K$_6$F$_4$BrCl (C2/m, monoclinic) | DFT (PBEsol) | electron effective mass 0.49 m0
CaAuH$_3$ (R3m, rhombohedral) | DFT-LDA | formation energy per atom -0.42 eV/atom